First-principles data

- a-InGaZnO4 (low density, 5.24 g/cc), O atom (of a hydroxyl; neighbours Zn at 1.97 Å (which has 4 O), In at 2.12 Å (4 O), In at 2.49 Å (6 O); H at 0.975 Å; 0.97 Å from the defect) at interstitial H (charge +1; as a hydroxyl; nearest metals Zn at 2.4 Å, In at 2.6 Å, In at 2.9 Å, In at 3.1 Å and Ga at 3.2 Å), 1 eV line broadening, absolute energy scale set by the measured peak of ZnO: LAK with a full core hole on r2SCAN geometries (remark: not checked against measurements; a learned potential made the glass) oxygen K-edge photoabsorption cross section at peak 1 of 2 1.31 Mb, absolute height of the 2nd of 2 peaks in the oxygen K-edge absorption spectrum 0.58 Mb
- non-crystalline Ga-Zn oxide of metal composition Ga:Zn = 5:1, O atom (neighbours Ga at 1.81 Å (which has 4 O), Ga at 1.89 Å (5 O), Ga at 2.02 Å (5 O)), sample 1, generated by quenching, no defect introduced, smeared by 1 eV, energy axis anchored to the peak position measured for ZnO: r2SCAN with a full core hole (remark: not checked against measurements; a learned potential made the glass) oxygen K-edge photoabsorption cross section at peak 1 of 2 1.28 Mb, absolute height of the 2nd of 2 peaks in the oxygen K-edge absorption spectrum 0.51 Mb
- non-crystalline In-Ga oxide of metal composition In:Ga = 1:2, O atom (neighbours Ga at 1.86 Å (which has 5 O), In at 2.01 Å (5 O), In at 2.21 Å (5 O)), sample 2, generated by quenching, no defect introduced, smeared by 1 eV, energy axis anchored to the peak position measured for ZnO: r2SCAN with a full core hole (remark: not checked against measurements; a learned potential made the glass) oxygen K-edge photoabsorption cross section at peak 1 of 4 0.68 Mb, absolute height of the 2nd of 4 peaks in the oxygen K-edge absorption spectrum 1.06 Mb, σ_peak (O K-edge XAS, peak 3 of 4) 0.71 Mb, cross section at the 4th of 4 maxima in the O K-edge XANES 0.60 Mb
- non-crystalline Ga-Zn oxide of metal composition Ga:Zn = 2:1, O atom (of a hydroxyl; neighbours Ga at 1.88 Å (which has 5 O), Zn at 1.90 Å (4 O); H at 0.989 Å; 0.99 Å from the defect) at interstitial H (charge +1; as a hydroxyl; nearest metals Ga at 2.4 Å, Zn at 2.5 Å, Zn at 2.6 Å, Ga at 2.7 Å and Ga at 3.0 Å), 1 eV line broadening, absolute energy scale set by the measured peak of ZnO: r2SCAN with half a core hole (remark: not checked against measurements; a learned potential made the glass; includes a lasting rearrangement of the glass) oxygen K-edge photoabsorption cross section at peak 1 of 4 0.64 Mb, absolute height of the 2nd of 4 peaks in the oxygen K-edge absorption spectrum 0.70 Mb, σ_peak (O K-edge XAS, peak 3 of 4) 1.16 Mb, cross section at the 4th of 4 maxima in the O K-edge XANES 1.21 Mb
- amorphous oxide with a metal composition of In:Ga:Zn = 3:2:1, O atom (neighbours In at 2.15 Å (which has 6 O), In at 2.19 Å (6 O), In at 2.24 Å (6 O), In at 2.56 Å (6 O)), sample 3, generated by quenching, no defect introduced, smeared by 1 eV, energy axis anchored to the peak position measured for ZnO: r2SCAN with a full core hole (remark: not checked against measurements; a learned potential made the glass) oxygen K-edge photoabsorption cross section at peak 1 of 2 0.94 Mb, absolute height of the 2nd of 2 peaks in the oxygen K-edge absorption spectrum 0.92 Mb